{"formula": "monoclinic hafnium dioxide", "sg": "P21/c, no. 14", "case": "N–Ta complex (N_O–Ta_Hf), O site, CN = 4 (Hf), d_avg = 2.20 Å, M = 1 μB (q = +1), 0 μB (q = 0), metastable at q = +1", "xc": "HISS", "remark": "one charge is never the lowest (negative U); the host also self-traps holes; such barriers missed their lab check, and real ones can be far lower", "height of the crossing point above the initial-state minimum in the configuration coordinate diagram, hole capture at q = 0 [eV]": 0.06, "Marcus activation energy for hole capture by the defect in charge state 0 [eV]": 0.04}
{"formula": "a single Al adatom on Nb(100)", "xc": "transition-state theory on r2SCAN+rVV10", "remark": "this method missed its lab check on barriers", "hopping rate per path in the easiest direction at 25 °C [s⁻¹]": 2.1e-08, "hopping rate per path in the easiest direction at 100 °C [s⁻¹]": 0.00028, "hopping rate per path in the easiest direction at 250 °C [s⁻¹]": 14, "hopping rate per path in the easiest direction at 400 °C [s⁻¹]": 5700}
{"formula": "amorphous In-Ga-Zn-O (In:Ga:Zn = 1:2:1)", "case": "Ga atom (bonded to 5 O at 1.90 to 2.03 Å), pristine structure from quench run 8", "xc": "r2SCAN with semicore states", "remark": "such values missed their lab check; a learned potential made the glass", "⁷¹Ga NMR quadrupolar coupling parameter C_Q [MHz]": 5.7}
{"formula": "hydroxylated α-Al2O3(0001), with 15.3 bridging OH per nm²", "case": "band of the O-H stretch of hydrogen-bonded OH bonded to two Al (2 modes per cell) at the reacting site before the step O-H* + Ru(EtCp)2 → O-Ru(EtCp)* + EtCpH, 1.4 nm² cell", "xc": "DFT-PBEsol", "remark": "not checked against measurements; rough, from few k-points", "infrared intensity per cell, sum of the two in-plane polarizations [km/mol]": 1400}
{"formula": "amorphous In-Ga-Zn-O (In:Ga:Zn = 5:1:3)", "case": "O atom (bonded to 1 In, 1 Ga and 1 Zn; 1.68 Å from the defect) at interstitial H (charge +1; as a hydroxyl; nearest metals Ga at 2.3 Å, In at 2.5 Å, Ga at 2.8 Å, In at 2.9 Å and Zn at 3.0 Å)", "xc": "DFT-r2SCAN", "remark": "such values missed their lab check; a learned potential made the glass; includes a lasting rearrangement of the glass", "C_Q(¹⁷O) [MHz]": 2.94, "η (EFG)": 0.77}
{"formula": "gas-phase ion-pair formation e⁻ + AsH(NEtMe)2 → As(NEtMe)2⁺ + H⁻ + e⁻", "xc": "CCSD(T)//ωB97X-D3(BJ)", "remark": "not checked against measurements", "thermochemical threshold at 0 K [eV]": 7.81}
{"formula": "ZrSSe on ZrSe2 with the S plane at the interface (S-Zr-Se upward), AbC BcA stacking", "case": "registry given bottom first, anions in caps, strained to a shared lattice constant a", "xc": "HSE06-D3(BJ) on r2SCAN+rVV10 geometries", "remark": "not checked against measurements; sensitive to the layer spacing, which this method didn't relax", "E − E(AbC AbC) [meV per unit cell]": 37.41}
{"formula": "SiHCl3 on Ru/Si-terminated RuSi(110) (CsCl type) with 7.2 Cl/nm² precoverage", "case": "slab cell with a surface area of 0.97 nm²", "xc": "r2SCAN+rVV10//rev-vdW-DF2", "remark": "the same calculation in rev-vdW-DF2 missed its lab check on clean surfaces; an adsorbed state may be short-lived; it may split as it lands; it binds differently on the clean surface", "shift in adsorption energy vs. the clean surface (positive if weaker) [eV]": 0.11}
{"formula": "HfO2:Nd (Pca2₁, 6.25% cation-site substitution, 1.56% of O sites vacant for charge balance)", "case": "(001) layer under equibiaxial strain of 0%, one Hf30Nd2O63 special quasi-random cell, domain-wall-free switching with interchange of spacer and polar sublayers", "xc": "r2SCAN+rVV10", "average relative displacement of anions and cations on polarization reversal [Å]": 0.531, "effective anion charge averaged over the switching path [e]": -1.94}
{"formula": "O vacancy with added NH near the a-HfO2/a-Al2O3 interface", "case": "in the amorphous Al2O3, 0.1 Å away from interface 1", "xc": "DFT-HSE06", "remark": "one site in one model; shallow levels aren't counted; the passivant doesn't stay bonded at the defect; includes a wider rearrangement of the stack; a more oxidized form may be more stable", "stable charge state at the VBM of amorphous HfO2 [e]": 6, "defect charge state with the Fermi level at the conduction band edge of amorphous HfO2 [e]": -2}
{"formula": "amorphous oxide of In and Ga in the atomic ratio 1:5", "case": "Ga atom (neighbours O at 1.79, 1.88, 1.89 and 2.00 Å; nearest metal Ga at 3.01 Å), pristine structure from quench run 4", "xc": "HSE06 ΔSCF on r2SCAN geometries", "remark": "not checked against measurements; a learned potential made the glass", "EB(Ga 2p) − ⟨EB(Ga 2p, defect-free film)⟩ [eV]": 0.03}
{"formula": "(111)-oriented bixbyite Y2O3 with a clean surface", "case": "reaction YCl3(PMe3)* + PMe3(g) → YCl3(PMe3)2* at a top Y atom (originally bonded to 5 O), 1.94 nm² slab cell", "xc": "r2SCAN+rVV10", "remark": "not checked against measurements; a state may be metastable", "ligand uptake energy (negative = exothermic) [eV]": -0.63}
{"formula": "HfN", "sg": "Fm-3m", "case": "free-standing 0.43 nm diameter [111] nanowire, 10 atoms per repeat, as Hf5N5, 300 K, current along the wire", "xc": "PBEsol on rescaled r2SCAN geometries", "remark": "not checked against measurements; gapped, so only thermal carriers conduct and the value is very unsure", "ballistic Landauer conductance [G₀]": 0.0084, "ballistic conductance per unit area [×10¹⁵ S/m²]": 0.0045, "ballistic conductance per area normalized to the bulk value": 0.0037, "conductivity normalised by its bulk value at the same constant τ": 0.0002}
{"formula": "bare Ir(111)", "case": "band of the wag of CH2 bonded to two C (2 modes per cell) at the reacting site after the step Ru(EtCp)2 → C14H17Ru* + H* (Ru(EtCp)2 dissociates at a C-H bond of an ethyl's CH3), 1.0 nm² cell", "xc": "DFT-PBEsol", "remark": "not checked against measurements; the product may have lower forms", "absolute IR intensity A per cell (E-field perpendicular to the surface) [km/mol]": 0.3}
{"formula": "ZrN", "sg": "Fm-3m", "case": "randomly placed W atoms on Zr sites, 12.0 per 100 lattice sites, or 24% of the Zr sites", "xc": "DFT-PBEsol", "minimum W–W nearest-neighbor distance [Å]": 2.69, "d_min(W–Zr) [Å]": 2.88, "d_min(W–N) [Å]": 2.09, "minimum Zr–Zr nearest-neighbor distance [Å]": 3.04, "d_min(Zr–N) [Å]": 2.15, "minimum N–N nearest-neighbor distance [Å]": 2.81}
{"formula": "second transition state in the aqueous cleavage of the Si-O bond of Si(NH2)(OH)2-OSiH3 (a cluster model of silicon oxynitride) by HO2⁻ (keeping its O-O bond)", "case": "3 further explicit waters, etchant at 1 mol/L, associative path; at this point: H transfer", "xc": "B3LYP-D4/C-PCM", "Si(central)–O(leaving) bond length [Å]": 1.782, "absolute value of the imaginary frequency [1/cm]": 760}